## reaction of HF2⁻ with the SiGe oxide model cluster Ge(OH)3-OSiH3 in water that breaks the Ge–O bond, 3 additional explicit H₂O, etchant at 1 mol L⁻¹, associative reaction path
LC-ωPBE-D3(BJ)/SMD//B3LYP-D4 results
remark: this method missed its lab check; the change with temperature is unreliable
decadic logarithm of the Eyring–Polanyi rate per bond in s⁻¹ at 80 °C with etchant at 1 mol dm⁻³: 4.8

## aqueous Si(OSiH3)3-GeH3 + HO2⁻ reaction (oxidation at the Si–Ge bond, cluster model of SiGe under native oxide), stepwise oxidative pathway, 1 M etchant, 3 added explicit waters
PBE0-D3(BJ)/SMD//B3LYP-D4 results
remark: this method missed its lab check; the change with temperature is unreliable; ωB97M-V's barriers for Ge and SiGe are far above those from measured etch rates
decadic logarithm of the Eyring–Polanyi rate per bond in s⁻¹ at 80 °C with etchant at 1 mol dm⁻³: 5.8

## Si–Si bond scission by HF2⁻ in water for the silicon model cluster SiH2(OH)–SiH2OH, 3 additional explicit H₂O, etchant at 1 mol L⁻¹, associative reaction path
LC-ωPBE-D3(BJ)/SMD//B3LYP-D4 results
remark: this method missed its lab check; the change with temperature is unreliable
decadic logarithm of the Eyring–Polanyi rate per bond in s⁻¹ at 80 °C with etchant at 1 mol dm⁻³: -1.8

## the aqueous cleavage of the Hf-O bond of Hf(OH)2F-OHf(OH)3 (a cluster model of HfO2) by H3PO4, 3 further explicit waters, etchant at 1 mol/L, a path on which the metal first binds the new group
r²SCAN-D4/SMD//B3LYP-D4 results
remark: this method missed its lab check; the change with temperature is unreliable; the metal has fewer neighbors than in many solids, so may react far more easily than its film; the metal may hold too few waters; ωB97M-V's barriers on metals are below measured ones; forms with a further bridge, which can be much lower, were left out
decadic logarithm of the Eyring–Polanyi rate per bond in s⁻¹ at 80 °C with etchant at 1 mol dm⁻³: 2.4
decadic logarithm of the Eyring–Polanyi rate per bond in s⁻¹ at 160 °C with etchant at 1 mol dm⁻³: 4.5

## solution-phase oxidation by HO2⁻ of the In–P linkage in In(OH)2(H2O)–PH2 (a cluster mimicking InP, with water as solvent), stepwise oxidative pathway, 1 M etchant, 3 added explicit waters
ωB97M-V/C-PCM//B3LYP-D4 results
remark: this method missed its lab check; the change with temperature is unreliable; B3LYP-D4 and ωB97M-V disagree, so the saddle may be misplaced; probably too high, as this functional overestimates saddles with a long O-O bond; the metal has fewer neighbors than in many solids, so may react far more easily than its film; the metal may hold too few waters; ωB97M-V's barriers on metals are below measured ones
decadic logarithm of the Eyring–Polanyi rate per bond in s⁻¹ at 80 °C with etchant at 1 mol dm⁻³: -4.6

## aqueous cleavage of the Si-O bond of Si(CH3)-O at a corner of the cage Si4O6, whose other corners bear H (a cluster model of a low-k organosilicate) by acid hydrolysis with H3O⁺, direct reaction in 1 M etchant without forming an adduct, 3 extra explicit solvent waters
PBE0-D3(BJ)/SMD//B3LYP-D4 results
remark: this method missed its lab check; the change with temperature is unreliable; probably too high, as the hydronium must stay beside the bond
decadic logarithm of the Eyring–Polanyi rate per bond in s⁻¹ at 80 °C with etchant at 1 mol dm⁻³: 0.0
decadic logarithm of the Eyring–Polanyi rate per bond in s⁻¹ at 160 °C with etchant at 1 mol dm⁻³: 0.8

## hydrolytic Si–N scission by the acid H3O⁺(aq) in a Si(NH2)(OH)2-N(SiH3)2 cluster representing silicon nitride, 3 additional explicit H₂O, etchant at 1 mol L⁻¹, associative reaction path
ωB97M-V/C-PCM//B3LYP-D4 results
remark: this method missed its lab check; the change with temperature is unreliable; ωB97M-V's Si-N barriers are far below those from measured etch rates
decadic logarithm of the Eyring–Polanyi rate per bond in s⁻¹ at 80 °C with etchant at 1 mol dm⁻³: 6.2
decadic logarithm of the Eyring–Polanyi rate per bond in s⁻¹ at 160 °C with etchant at 1 mol dm⁻³: 5.5

## cleavage of the Ga–O bond of the gallium silicate cluster model Ga(OH)2(H2O)-OSi(OH)3 by HF2⁻ in water, microsolvated by 3 extra waters, 1 mol/L etchant, metal binds the entering ligand first
LC-ωPBE-D3(BJ)/SMD//B3LYP-D4 results
remark: this method missed its lab check; the change with temperature is unreliable; the metal has fewer neighbors than in many solids, so may react far more easily than its film; the metal may hold too few waters; ωB97M-V's barriers on metals are below measured ones; forms with a further bridge, which can be much lower, were left out
decadic logarithm of the Eyring–Polanyi rate per bond in s⁻¹ at 80 °C with etchant at 1 mol dm⁻³: 7.7

## Si(CH3)3–OSiH3 + HF (aqueous Si–O cleavage, low-k organosilicate cluster model), 3 additional explicit H₂O, etchant at 1 mol L⁻¹, associative reaction path
ωB97M-V/C-PCM//B3LYP-D4 results
remark: this method missed its lab check; the change with temperature is unreliable
decadic logarithm of the Eyring–Polanyi rate per bond in s⁻¹ at 80 °C with etchant at 1 mol dm⁻³: -6.7

## Si(CH3)3–OSiH3 + H2SO4 (aqueous Si–O cleavage, low-k organosilicate cluster model), 3 additional explicit water molecules, 1 M preassociated etchant, direct pathway without adduct formation
LC-ωPBE-D3(BJ)/SMD//B3LYP-D4 results
remark: this method missed its lab check; the change with temperature is unreliable
decadic logarithm of the Eyring–Polanyi rate per bond in s⁻¹ at 80 °C with the pre-formed etchant complex at 1 mol dm⁻³: -2.2
decadic logarithm of the Eyring–Polanyi rate per bond in s⁻¹ at 160 °C with the pre-formed etchant complex at 1 mol dm⁻³: -0.9

## Ge–Sn hydrolysis (cluster: GeH2(OH)-SnH3, model for: GeSn, reagent and solvent: water), adduct-free direct route in pure H₂O, 3 explicit waters in addition to the reactants
LC-ωPBE-D3(BJ)/SMD//B3LYP-D4 results
remark: this method missed its lab check; the change with temperature is unreliable
log10 of the reaction rate per bond in 1/s from the Eyring equation for pure water at 80 °C: -8.0
log10 of the reaction rate per bond in 1/s from the Eyring equation for pure water at 160 °C: -5.5

## rupture of the Si–N linkage of Si(NH2)2F–NHSiH3 (a molecular model of silicon nitride) on reaction with the F⁻ ion in water, 2 additional explicit H₂O, etchant at 1 mol L⁻¹, associative reaction path
ωB97M-V/C-PCM//B3LYP-D4 results
remark: this method missed its lab check; the change with temperature is unreliable; ωB97M-V's Si-N barriers are far below those from measured etch rates
decadic logarithm of the Eyring–Polanyi rate per bond in s⁻¹ at 80 °C with etchant at 1 mol dm⁻³: 2.0

## Si–O bond-breaking reaction of the SiO2 model cluster Si(OH)3-OSiH3 with AcOH in water, 3 additional explicit H₂O, etchant at 1 mol L⁻¹, associative reaction path
r²SCAN-D4/SMD//B3LYP-D4 results
remark: this method missed its lab check; the change with temperature is unreliable
decadic logarithm of the Eyring–Polanyi rate per bond in s⁻¹ at 80 °C with etchant at 1 mol dm⁻³: 0.6

## In–N hydrolysis (cluster: In(OH)F(H2O)-NHIn(OH)2(H2O), model for: InN, reagent and solvent: water), hydrolytic cleavage in neat water with 3 additional explicit waters
r²SCAN-D4/SMD//B3LYP-D4 results
remark: this method missed its lab check; the change with temperature is unreliable; the metal has fewer neighbors than in many solids, so may react far more easily than its film; the metal may hold too few waters; ωB97M-V's barriers on metals are below measured ones; forms with a further bridge, which can be much lower, were left out
log10 of the reaction rate per bond in 1/s from the Eyring equation for pure water at 80 °C: 2.8
log10 of the reaction rate per bond in 1/s from the Eyring equation for pure water at 160 °C: 4.7

## the aqueous cleavage of the Ga-P bond of Ga(OH)2(H2O)-PH2 (a cluster model of GaP) by water, 3 further explicit waters, in pure water, hydrolysis
ωB97M-V/C-PCM//B3LYP-D4 results
remark: this method missed its lab check; the change with temperature is unreliable; the metal has fewer neighbors than in many solids, so may react far more easily than its film; the metal may hold too few waters; ωB97M-V's barriers on metals are below measured ones
log10 of the reaction rate per bond in 1/s from the Eyring equation for pure water at 80 °C: 1.7
log10 of the reaction rate per bond in 1/s from the Eyring equation for pure water at 160 °C: 2.8

## Hf(OH)3-NH2 + HF/H3O⁺ reaction (aq, Hf–N cleavage, cluster model of oxidized Hf nitride surface), route starting with metal binding of the new group, in 1 M pre-associated etchant with 3 extra explicit solvent waters
LC-ωPBE-D3(BJ)/SMD//B3LYP-D4 results
remark: this method missed its lab check; the change with temperature is unreliable; the metal has fewer neighbors than in many solids, so may react far more easily than its film; the metal may hold too few waters; ωB97M-V's barriers on metals are below measured ones
decadic logarithm of the Eyring–Polanyi rate per bond in s⁻¹ at 80 °C with the pre-formed etchant complex at 1 mol dm⁻³: 4.3

## the aqueous cleavage of the Si-Si bond of Si(SiH3)F2-SiH3 (a cluster model of silicon) by HF, 2 further explicit waters, etchant at 1 mol/L, associative path
r²SCAN-D4/SMD//B3LYP-D4 results
remark: this method missed its lab check; the change with temperature is unreliable
decadic logarithm of the Eyring–Polanyi rate per bond in s⁻¹ at 80 °C with etchant at 1 mol dm⁻³: -0.3

## Si-Si cleavage by HF2⁻(aq) in SiGe modeled as the SiH(GeH3)2-SiH3 cluster, 3 additional explicit H₂O, etchant at 1 mol L⁻¹, associative reaction path
LC-ωPBE-D3(BJ)/SMD//B3LYP-D4 results
remark: this method missed its lab check; the change with temperature is unreliable
decadic logarithm of the Eyring–Polanyi rate per bond in s⁻¹ at 80 °C with etchant at 1 mol dm⁻³: -8.7

## the aqueous cleavage of the Si-O bond of Si(OH)-O at a corner of the prism Si6O9, on the edge between its two triangles, whose other corners bear H (a cluster model of SiO2) by water (helped by H3PO4), 3 further explicit waters, etchant at 1 mol/L, associative path
PBE0-D3(BJ)/SMD//B3LYP-D4 results
remark: this method missed its lab check; the change with temperature is unreliable
decadic logarithm of the Eyring–Polanyi rate per bond in s⁻¹ at 80 °C with etchant at 1 mol dm⁻³: -3.1
decadic logarithm of the Eyring–Polanyi rate per bond in s⁻¹ at 160 °C with etchant at 1 mol dm⁻³: -2.4

## aqueous Ti(OH)3-OTi(OH)3 + H2SO4 reaction (Ti–O cleavage, TiO2 cluster model), route starting with metal binding of the new group, in 1 M pre-associated etchant with 3 extra explicit solvent waters
r²SCAN-D4/SMD//B3LYP-D4 results
remark: this method missed its lab check; the change with temperature is unreliable; a lower path may exist; the metal has fewer neighbors than in many solids, so may react far more easily than its film; the metal may hold too few waters; ωB97M-V's barriers on metals are below measured ones; forms with a further bridge, which can be much lower, were left out
decadic logarithm of the Eyring–Polanyi rate per bond in s⁻¹ at 80 °C with the pre-formed etchant complex at 1 mol dm⁻³: 6.8
decadic logarithm of the Eyring–Polanyi rate per bond in s⁻¹ at 160 °C with the pre-formed etchant complex at 1 mol dm⁻³: 6.8

## the aqueous cleavage of the Ge-O bond of Ge(OH)3-OGe(OH)3 (a cluster model of GeO2) by HF with H3O⁺, 3 further explicit waters, etchant at 1 mol/L, its parts already together, associative path
PBE0-D3(BJ)/SMD//B3LYP-D4 results
remark: this method missed its lab check; the change with temperature is unreliable
decadic logarithm of the Eyring–Polanyi rate per bond in s⁻¹ at 80 °C with the pre-formed etchant complex at 1 mol dm⁻³: 6.1

## the aqueous cleavage of the Si-Si bond of Si(SiH3)3-SiH3 (a cluster model of silicon) by OH⁻, 3 further explicit waters, etchant at 1 mol/L, direct path with no adduct
ωB97M-V/C-PCM//B3LYP-D4 results
remark: this method missed its lab check; the change with temperature is unreliable
decadic logarithm of the Eyring–Polanyi rate per bond in s⁻¹ at 80 °C with etchant at 1 mol dm⁻³: 1.8

## Si(OH)F2-OSiH3 + NH2OH(aq) (Si–O cleavage, attack via the etchant's O, SiO2 cluster model), 3 additional explicit H₂O, etchant at 1 mol L⁻¹, associative reaction path
LC-ωPBE-D3(BJ)/SMD//B3LYP-D4 results
remark: this method missed its lab check; the change with temperature is unreliable
decadic logarithm of the Eyring–Polanyi rate per bond in s⁻¹ at 80 °C with etchant at 1 mol dm⁻³: 3.2

## F⁻ attack on a Si(GeH3)3-GeH3 cluster representing SiGe with Si–Ge bond rupture in aqueous medium, 3 additional explicit H₂O, etchant at 1 mol L⁻¹, associative reaction path
ωB97M-V/C-PCM//B3LYP-D4 results
remark: this method missed its lab check; the change with temperature is unreliable; ωB97M-V's barriers for Ge and SiGe are far above those from measured etch rates
decadic logarithm of the Eyring–Polanyi rate per bond in s⁻¹ at 80 °C with etchant at 1 mol dm⁻³: -2.5